Compound  Symmetry  Method  Theoretical onset above band gap [eV]  Onset of direct absorption at 10 per μm [eV]  Direct absorption at 589 nm [per μm]  Efficiency of an ideal solar cell 0.5 μm thick by direct absorption [%]
Cr4Ga6Se15  Cm  r2SCAN shifted to the HSE06 gap  0.09  1.45  7.4  20.9
Li2NaPSe4  I-42m  r2SCAN shifted to the HSE06 gap  0.88  3.70  0.00  3.3